diamond-cubic Ge, Co_{i} center, at the measured lattice, charge +1, spin 1, about Td symmetry, nucleus: Co with 10 Ge at 2.52 to 2.85 Å, part of the defect and with the most spin / hybrid DFT (HSE06) (remark: transition-metal guests' couplings missed their lab check; the orbital term is left out, and may be large) / isotropic HFC a_iso for cobalt-59: -117 MHz / ⁵⁹Co anisotropic HFCC T (A∥ = a_iso + 2T): 0.00 MHz
HfZrO4 in Pc, Co on Hf's site, polar orthorhombic phase, Hf and Zr in alternate (001) planes, charge -2, spin 3/2, about C1 symmetry, nucleus: Co with 6 O at 2.08 to 2.28 Å, part of the defect and with the most spin / PBEsol on HSE06 geometries (remark: transition-metal guests' couplings missed their lab check; the orbital term is left out, and may be large) / isotropic HFC a_iso for cobalt-59: -136 MHz / ⁵⁹Co anisotropic HFCC T (A∥ = a_iso + 2T): -13.1 MHz